{"compound": "YPt₃Al₂", "space_group": "P6₃/mmc, no. 194", "method": "r2SCAN", "formation energy per atom [eV per atom]": -1.26}
{"compound": "Na₂CaThSe₄", "space_group": "P2/m, no. 10", "method": "r2SCAN+rVV10 shifted to the HSE06 gap", "n (λ = 589 nm, E at 37° to c)": 2.37, "n (E ∥ b, λ = 589 nm)": 2.50, "principal refractive index at 589 nm (17° from a)": 2.52}
{"compound": "BiScO₄", "space_group": "Cmmm, no. 65", "method": "r2SCAN", "bulk modulus [GPa]": 166}
{"compound": "Mg(H₂PO₄)₂·2H₂O", "space_group": "P2₁/c, no. 14", "method": "HSE06", "theoretical band gap Eg [eV]": 7.66}